First-principles data

* SiCl<sub>2</sub>/CoSi(100) with mixed Co/Si termination: detailed balance with unit sticking on rev-vdW-DF2 (remark: this method missed its lab check on binding energies) log10 of the rate constant for desorption in s⁻¹ at 200 °C -7.8, log10 of the rate constant for desorption in s⁻¹ at 300 °C -3.5, log10 of the rate constant for desorption in s⁻¹ at 400 °C -0.5
* gaseous C6H5O (SMILES Oc1[c]cccc1): ωB97M-V//ωB97X-D3(BJ) (remark: not checked against measurements) adiabatic IP 8.42 eV
* an adlayer of atomic N on Ru(10-11), 0.93 nm² cell: rev-vdW-DF2 (remark: the surface itself rearranges) mean reaction energy per adsorbate for forming the adlayer from N<sub>2</sub>(g), at 15.1 nm⁻² 0.04 eV, mean reaction energy per adsorbate for forming the adlayer from N<sub>2</sub>(g), at 16.2 nm⁻² 0.15 eV
* short-circuited thin-film capacitor of (001)-oriented P4mm BaTiO<sub>3</sub> contacted by the RuO<sub>2</sub> planes of two SrRuO<sub>3</sub>(001) electrodes, 17 cation planes thick, ending in BaO, cubic perovskite SrRuO3 strained to fit the film, abrupt single-domain model, with La in place of all the outermost cations at its top interface, polarized away from the top interface: r²SCAN+rVV10 (remark: not checked against measurements; a band edge is near the Fermi level in r2SCAN+rVV10, so carriers may spill into the film) P<sub>⊥</sub>(mid-film)/P<sub>⊥</sub>(bulk) 92 %
* V_N near the Al<sub>2</sub>O<sub>3</sub>/Al<sub>0.25</sub>Ga<sub>0.75</sub>N(0001) interface, 6.1-Å depth in Al<sub>0.25</sub>Ga<sub>0.75</sub>N relative to interface 2, (000-1) (N-polar) Al<sub>0.25</sub>Ga<sub>0.75</sub>N face adjoining Al<sub>2</sub>O<sub>3</sub>, bonded to 1 Al plus 3 Ga atoms: r2SCAN (remark: one site in one model; a metastable level in HSE06; the same calculation in HSE06 missed its lab check) trap energy E<sub>T</sub> − E<sub>V</sub> for the +3/+2 transition, with respect to the Al<sub>0.25</sub>Ga<sub>0.75</sub>N valence band 0.01 eV, trap energy E<sub>T</sub> − E<sub>V</sub> for the +2/+1 transition, with respect to the Al<sub>0.25</sub>Ga<sub>0.75</sub>N valence band 0.02 eV
* the reaction MoOCl4* → MoOCl3* + Cl* on Mo(321) precovered with 10.8 O per nm², 1.11 nm² cell: optB88-vdW//rev-vdW-DF2 (remark: the same calculation in rev-vdW-DF2 missed its lab check on clean surfaces' barriers; the barrier may be too high, as the path starts above the reactants' lowest state; the layer rearranges into a higher form than its reference, and a lower one may exist) transition-state energy relative to the gas-phase reactant -2.46 eV, transition-state destabilisation relative to the clean surface, both energies referenced to the gas (positive = less stable) 4.25 eV
* OH-terminated α-quartz SiO<sub>2</sub>(0001) (9.7 geminal OH per nm²) after uptake of 0.7 HF per nm², 1.44 nm² surface cell: r²SCAN+rVV10 back bonds broken per computational cell 0.0
* the aqueous equilibrium [Cu(C2H8N2)(H2O)3]²⁺ + C2H8N2 ⇌ [Cu(C2H8N2)2(H2O)]²⁺ + 2 H2O, ligand, in any protonation state: ethylenediamine: ωB97M-V/SMD//B3LYP-D4 with 12 explicit outer waters (remark: this method missed its lab check; the method's mean absolute error on like measurements is 1.8 log units; a structure keeps a stray imaginary mode) log10 of the complex formation constant at 25 °C 12.0, standard reaction Gibbs energy at 25 °C -68.7 kJ mol⁻¹
* reaction (Cp)* → cyclo[CCHCHCHCH]* + H* on Ni/Si-terminated NiSi(010) (axes b < a < c): RPBE//rev-vdW-DF2 (remark: a much lower path may exist) activation barrier relative to the adsorbed reactant 1.42 eV
* free-standing ZrO<sub>2</sub> slab (parent phase: monoclinic P21/c, orientation: (-101), cation layers: 8), 35 Å² surface cell, 5 H<sub>2</sub>O added to each of the top and bottom faces: r²SCAN+rVV10 (remark: not checked against measurements) d_1,2 (cation layers numbered from the surface, mean of both surfaces) 1.899 angstrom, d_2,3 (cation layers numbered from the surface, mean of both surfaces) 2.008 angstrom, d_3,4 (cation layers numbered from the surface, mean of both surfaces) 1.986 angstrom, d_4,5 (cation layers numbered from the surface, mean of both surfaces) 1.978 angstrom
* clean W(110), reaction Hf(OtBu)4 → Hf(OtBu)3* + OtBu* (Hf(OtBu)4 = tetrakis(tert-butoxo)hafnium) at a full inhibitor layer of trimethoxy(propyl)silane (bound by Si(nPr)(OMe)3 → SiC5H13O2* + CH2O* + ½ H2; 2.0 per nm²), at a gas pressure of 10 Pa, in a 1.48 nm² simulation cell: transition-state theory on r²SCAN+rVV10 (remark: not checked against measurements; from a constrained structure, not a true saddle; the inhibitors move aside, over an unknown barrier; with estimated vibrations) log10 of the prefactor of the reaction from the adsorbed state in s⁻¹ at 250 °C 9.8, decadic logarithm of the rate coefficient in s⁻¹ for reaction out of the adsorbed state at 250 °C -32.9
* gaseous [(NbF5)2]⁺, doublet, cation of: niobium pentafluoride dimer: ωB97X-D3(BJ) maximum Hirshfeld net spin (α − β) at any one fluorine centre 0.91